{"formula": "amorphous indium gallium zinc oxide with an atomic ratio of In:Ga:Zn = 1:3:2", "case": "O atom (of a hydroxyl; neighbours In at 2.09 Å (which has 5 O), In at 2.16 Å (6 O); H at 0.986 Å; 0.99 Å from the defect) at interstitial H (charge +1; as a hydroxyl; nearest metals Ga at 2.4 Å, In at 2.5 Å, In at 2.5 Å, Zn at 2.7 Å and Ga at 2.9 Å), 1 eV broadening, energy scale calibrated to ZnO's measured peak", "xc": "r2SCAN with half a core hole", "remark": "not checked against measurements; a learned potential made the glass", "cross section at the 1st of 3 maxima in the O K-edge NEXAFS spectrum [Mb]": 0.65, "O K-edge absorption cross section at the 2nd of 3 peaks [Mb]": 1.57, "oxygen K-edge X-ray absorption cross section at peak 3 of 3 [Mb]": 0.57}
{"formula": "CH3CH(CH3)OH adsorbed on Rh(111) precovered with 1.3 hfac per nm²", "case": "1.57 nm² cell, hfac: hexafluoroacetylacetonate", "xc": "rev-vdW-DF2", "net adsorbate charge (Bader partitioning of the electron density) [e]": 0.17, "work-function difference between the surface with and without the adsorbate [eV]": -0.53, "maximum harmonic vibrational wavenumber of the adsorbate [cm⁻¹]": 3134}